DFT results

Within HSE06+D3, Sn2OF2 [C2/m, monoclinic] is found to have a calculated band gap of 3.2 eV. Within r2SCAN, KFe2F7 [I4/mmm, tetragonal] is found to have a largest atomic moment of 3.78 μB, a magnetisation of 0.00 T and a lead of parallel spins over the best other order of -122 meV per magnetic atom. Within r2SCAN, Pt4Ga3 [P4/mmm, tetragonal] is found to have a formation energy of -0.6 eV/atom. Within r2SCAN, Ga2CrS2Cl2 [Cm, monoclinic] is found to have a density of 3.38 g/cm³, an energy above competing phases of 10 meV/atom and a cohesive energy of 3.56 eV/atom.